First-principles data

Crystal; Symmetry; System; Theory; Result
gaseous AlH2(iPr-amd); -; iPr-amd: N,N'-diisopropylacetamidinate; PBE0-D3(BJ); "d_min(Al-N), centre to ligand 1.929 Å; longest center-to-ligand Al-N distance 1.932 Å; d(Al-H), central atom to ligand 1.594 Å; IAO atomic charge at the Al centre 0.79 e; Bader atomic charge at the Al centre 2.34 e"
aluminium nitride; P6₃mc, No. 186; ordered alloy with arsenic at a site fraction x = 1/8 on the nitrogen sublattice, WZ structure, P3m1 Al₈N₇As cell, charge state q = 0, tension ∥ [0001], other σij = 0; r2SCAN meta-GGA; "smallest aluminum–nitrogen separation at maximum stress between atoms that were neighbours at zero strain 1.9 Å; max. Al-N interatomic distance at max. stress (zero-strain neighbor list) 2.36 Å; smallest aluminum–arsenic separation at maximum stress between atoms that were neighbours at zero strain 2.27 Å; max. Al-As interatomic distance at max. stress (zero-strain neighbor list) 2.40 Å"
gaseous Al(Me-amd)⁺; -; doublet, cation of: (N,N'-dimethylacetamidinato)aluminium; ωB97X-D3(BJ); "shortest center-to-ligand Al-N distance 1.857 Å; largest Al–N separation between centre and ligand 1.862 Å; N–Al–N angle 73 deg"
gaseous Al(triaz)3; -; triaz: 1,3-diisopropyltriazenido; PBE0-D3(BJ); "shortest center-to-ligand Al-N distance 1.983 Å; d_max(Al-N), center to ligand 1.996 Å; IAO atomic charge at the Al centre 0.85 e; atoms-in-molecules (AIM) charge of the central Al atom 2.51 e"